First-principles data

crystal & case & theory & remark & normal component of the electric field within the film (negative if directed against the polarisation) [MV/cm] \\
\hline
zero-bias MIM junction of FE Hf₀.₅Zr₀.₅O₂(001) (Pca2_1) with Hf(0001) on both sides & 8 cation planes thick, ordered alloy, hcp Hf strained to fit the film, abrupt single-domain model, polarization counted from cubic fluorite & PBEsol on r2SCAN+rVV10 geometries & not checked against measurements; the electrode is strained by up to 5.1% & 3.1 \\